Calculated properties

SrTiO3 (perovskite, 8 f.u. cell, 1 Nd in place of Sr, 1 Al in place of Ti), one quasi-random cell, stress-free, space group P1; PBEsol (remark: not checked against measurements); lowest zone-centre optical mode frequency (40-atom cell, LO–TO splitting neglected) 29 1/cm; maximum optical phonon frequency at Γ (40-atom cell, LO–TO splitting neglected) 818 1/cm
BaTiO3 (perovskite, 8 f.u. cell, 1 Mg in place of Ti, 2 La in place of Ba), lowest arrangement found, stress-free, space group Cm; PBEsol (remark: not checked against measurements); lowest zone-centre optical mode frequency (40-atom cell, LO–TO splitting neglected) 51 1/cm; maximum optical phonon frequency at Γ (40-atom cell, LO–TO splitting neglected) 783 1/cm